Calculated properties

At the BEEF-vdW on rev-vdW-DF2 geometries level, an ordered monolayer of the phosphonic acid C4H11O3P (R-PO(OH)2 → RPO3H* + ½ H2, R = butyl) on bare Cu(111) (5.21 molecules per nm², 2 per cell) (remark: this kind of calculation missed its lab check; such changes were mostly too negative) shows a ΔΦ of -0.93 eV.
At the optB88-vdW on rev-vdW-DF2 geometries level, an ordered monolayer of the phosphonic acid C2H7O3P (R-PO(OH)2 → RPO3H* + ½ H2, R = ethyl) on bare Mo(110) substrate (4.09 molecules per nm², 2 per cell) (remark: this kind of calculation missed its lab check; such changes were mostly too negative; noisy by about 0.05 eV) shows a ΔΦ of -2.57 eV.
At the BEEF-vdW on rev-vdW-DF2 geometries level, an ordered monolayer of the carboxylic acid C13H23F3O2 (R-COOH → RCOO* + H*, R = 12,12,12-trifluorododecyl, H* on a surface anion) on bare α-Al2O3(0001) slab (3.41 molecules per nm², 2 per cell) (remark: this kind of calculation missed its lab check; such changes were mostly too negative) shows a work function shift relative to the uncoated surface, from the vacuum potential step in the absence of band bending of 0.54 eV.
At the rev-vdW-DF2 level, an ordered monolayer of the thiol C8H18S (R-SH → RS* + H*, R = octyl, H* on a surface anion) on adsorbate-free GaN(10-10) (2.43 molecules per nm², 2 per cell) (remark: this kind of calculation missed its lab check; such changes were mostly too negative) shows a work function shift relative to the uncoated surface, from the vacuum potential step in the absence of band bending of -0.74 eV.
At the optB88-vdW on rev-vdW-DF2 geometries level, an ordered monolayer of the amine C18H39N (R-NH2 → RNH2*, R = octadecyl) on bare TiN(100) (3.74 molecules per nm², 1 per cell) (remark: this kind of calculation missed its lab check; such changes were mostly too negative; noisy by about 0.05 eV) shows a ΔΦ of -1.50 eV.
According to rev-vdW-DF2, an ordered monolayer of the amine C10H6F17N (R-NH2 → RNH2*, R = 1H,1H,2H,2H-perfluorodecyl) on bare W(110) substrate (2.83 molecules per nm², 1 per cell) (remark: this kind of calculation missed its lab check; such changes were mostly too negative) has a ΔΦ of -1.38 eV.
At the optB88-vdW on rev-vdW-DF2 geometries level, an ordered monolayer of the thiol C11H24OS (R-SH → RS* + H*, R = 11-hydroxyundecyl, H* on a surface anion) on pristine anatase TiO2(101) (3.45 molecules per nm², 2 per cell) (remark: this kind of calculation missed its lab check; such changes were mostly too negative; protons moved, so the layer isn't quite the equation's product) shows a work function shift relative to the uncoated surface, from the vacuum potential step in the absence of band bending of -0.78 eV.
According to r2SCAN+rVV10 on rev-vdW-DF2 geometries, an ordered monolayer of the phosphonic acid C4H11O3P (R-PO(OH)2 → RPO3H* + H*, R = butyl, H* on a surface anion) on bare (001) surface of the monoclinic polymorph of WO3 (3.69 molecules per nm², 2 per cell) (remark: this kind of calculation missed its lab check; such changes were mostly too negative; protons moved, so the layer isn't quite the equation's product) has a work function shift relative to the uncoated surface, from the vacuum potential step in the absence of band bending of -1.89 eV.
According to optB88-vdW on rev-vdW-DF2 geometries, an ordered monolayer of the silanetriol C6H8O3Si (O-H* + R-Si(OH)3 → O-Si(OH)2R* + H2O, R = phenyl) on OH/NH-terminated β-Si3N4(0001) (6.0 and 6.0 nm⁻², respectively) (4 molecules per nm², 2 per cell) (remark: this kind of calculation missed its lab check; such changes were mostly too negative; the silanes aren't cross-linked) has a work function shift relative to the uncoated surface, from the vacuum potential step in the absence of band bending of -2.53 eV.
At the BEEF-vdW on rev-vdW-DF2 geometries level, an ordered monolayer of the carboxylic acid C5H10O2 (R-COOH → RCOO* + ½ H2, R = butyl) on bare Ta(110) substrate (4.35 molecules per nm², 1 per cell) (remark: this kind of calculation missed its lab check; such changes were mostly too negative; a carboxylate has bent over, and binds through its carbon too) shows a ΔΦ of -1.53 eV.
According to BEEF-vdW on rev-vdW-DF2 geometries, an ordered monolayer of the phosphonic acid C12H27O3P (R-PO(OH)2 → RPO3H* + ½ H2, R = dodecyl) on bare Au(111) substrate (4.58 molecules per nm², 1 per cell) (remark: this kind of calculation missed its lab check; such changes were mostly too negative; without the herringbone reconstruction) has a ΔΦ of -0.92 eV.
According to BEEF-vdW on rev-vdW-DF2 geometries, an ordered monolayer of the carboxylic acid C11H5F17O2 (R-COOH → RCOO* + H*, R = 1H,1H,2H,2H-perfluorodecyl, H* on a surface anion) on bare (-111) surface of the monoclinic polymorph of HfO2 (3.44 molecules per nm², 3 per cell) (remark: this kind of calculation missed its lab check; such changes were mostly too negative) has a work function shift relative to the uncoated surface, from the vacuum potential step in the absence of band bending of -0.36 eV.
According to optB88-vdW on rev-vdW-DF2 geometries, an ordered monolayer of the phosphonic acid C8H19O3P (R-PO(OH)2 → RPO3H* + H*, R = octyl, H* on a surface anion) on bare wurtzite ZnO(10-10) (2.39 molecules per nm², 2 per cell) (remark: this kind of calculation missed its lab check; such changes were mostly too negative; protons moved, so the layer isn't quite the equation's product) has a work function shift relative to the uncoated surface, from the vacuum potential step in the absence of band bending of -0.11 eV.
At the rev-vdW-DF2 level, an ordered monolayer of the carboxylic acid C5H10O2 (R-COOH → RCOO* + ½ H2, R = butyl) on bare Ag(111) (5.56 molecules per nm², 2 per cell) (remark: this kind of calculation missed its lab check; such changes were mostly too negative) shows a ΔΦ of -0.34 eV.
At the rev-vdW-DF2 level, an ordered monolayer of the phosphonic acid C12H27O3P (R-PO(OH)2 → RPO3H* + ½ H2, R = dodecyl) on bare Co(0001) substrate (4.76 molecules per nm², 1 per cell) (remark: this kind of calculation missed its lab check; such changes were mostly too negative) shows a ΔΦ of -1.60 eV.
According to rev-vdW-DF2, an ordered monolayer of the silanetriol C11H26O3Si (O-H* + R-Si(OH)3 → O-Si(OH)2R* + H2O, R = undecyl) on (0001) face of α-quartz (SiO2) carrying 9.7 geminal silanol groups per square nanometre (4.87 molecules per nm², 1 per cell) (remark: this kind of calculation missed its lab check; such changes were mostly too negative; the silanes aren't cross-linked; includes a rearrangement of the surface) has a work function shift relative to the uncoated surface, from the vacuum potential step in the absence of band bending of -1.33 eV.
According to r2SCAN+rVV10 on rev-vdW-DF2 geometries, an ordered monolayer of the thiol C12H10S (R-SH → RS* + H*, R = biphenyl-4-yl, H* on a surface anion) on bare Cu2O(111) (3.23 molecules per nm², 1 per cell) (remark: this kind of calculation missed its lab check; such changes were mostly too negative; a non-stoichiometric surface may be more stable; includes a rearrangement of the surface) has a work function shift relative to the uncoated surface, from the vacuum potential step in the absence of band bending of -1.22 eV.
At the rev-vdW-DF2 level, an ordered monolayer of the phosphonic acid C10H6F17O3P (R-PO(OH)2 → RPO3* + H2, R = 1H,1H,2H,2H-perfluorodecyl) on bare Ru(0001) substrate (2.65 molecules per nm², 1 per cell) (remark: this kind of calculation missed its lab check; such changes were mostly too negative) shows a ΔΦ of 0.68 eV.
At the BEEF-vdW on rev-vdW-DF2 geometries level, an ordered monolayer of the alkyne C10H18 (Si-H* + R-C≡CH → Si-CH=CHR*, R = octyl) on Si(111) surface whose outermost atoms are each bonded to one terminal H (3.13 molecules per nm², 2 per cell) (remark: this kind of calculation missed its lab check; such changes were mostly too negative) shows a work function shift relative to the uncoated surface, from the vacuum potential step in the absence of band bending of -0.91 eV.
At the r2SCAN+rVV10 on rev-vdW-DF2 geometries level, an ordered monolayer of the thiol C8H18S (R-SH → RS* + H*, R = octyl, H* on a surface anion) on bare (-111) surface of the monoclinic polymorph of ZrO2 (2.25 molecules per nm², 1 per cell) (remark: this kind of calculation missed its lab check; such changes were mostly too negative) shows a work function shift relative to the uncoated surface, from the vacuum potential step in the absence of band bending of -0.72 eV.
At the r2SCAN+rVV10 on rev-vdW-DF2 geometries level, an ordered monolayer of the silanetriol C18H40O3Si (O-H* + R-Si(OH)3 → O-Si(OH)2R* + H2O, R = octadecyl) on 4H-SiC(0001), with one OH on each top Si atom (4.88 molecules per nm², 2 per cell) (remark: this kind of calculation missed its lab check; on the hexagonally stacked one of this polytype's two terraces; such changes were mostly too negative; the silanes aren't cross-linked) shows a work function shift relative to the uncoated surface, from the vacuum potential step in the absence of band bending of 0.91 eV.